First-principles data

When valence-band holes in caesium hypophosphite (Pnma) is calculated with r2SCAN+SOC (remark: The holes are so heavy that they may hop rather than move in bands, which the calculation assumes), the Seebeck coefficient at 900 K (doping 1e+18 per cm³) is 825 μV/K, the Seebeck coefficient at 900 K (doping 1e+19 per cm³) is 626 μV/K, the Seebeck coefficient at 900 K (doping 1e+20 per cm³) is 428 μV/K and the Seebeck coefficient at 900 K (doping 1e+21 per cm³) is 227 μV/K.
We ran r2SCAN+SOC on valence-band holes in YZnAsO (P4/nmm) and found that its Seebeck coefficient at 900 K (doping 1e+18 per cm³) is 716 μV/K, its Seebeck coefficient at 900 K (doping 1e+19 per cm³) is 518 μV/K, its Seebeck coefficient at 900 K (doping 1e+20 per cm³) is 321 μV/K and its Seebeck coefficient at 900 K (doping 1e+21 per cm³) is 134 μV/K.
We ran HSE06+SOC on valence-band holes in cubic mercury(II) fluoride and found that its Seebeck coefficient at 900 K (doping 1e+18 per cm³) is 839 μV/K, its Seebeck coefficient at 900 K (doping 1e+19 per cm³) is 641 μV/K, its Seebeck coefficient at 900 K (doping 1e+20 per cm³) is 444 μV/K and its Seebeck coefficient at 900 K (doping 1e+21 per cm³) is 254 μV/K.
When valence-band holes in NH₄LiBeF₄ (Pna2₁) is calculated with r2SCAN+SOC (remark: The holes are so heavy that they may hop rather than move in bands, which the calculation assumes), the Seebeck coefficient at 900 K (doping 1e+18 per cm³) is 866 μV/K, the Seebeck coefficient at 900 K (doping 1e+19 per cm³) is 668 μV/K, the Seebeck coefficient at 900 K (doping 1e+20 per cm³) is 470 μV/K and the Seebeck coefficient at 900 K (doping 1e+21 per cm³) is 270 μV/K.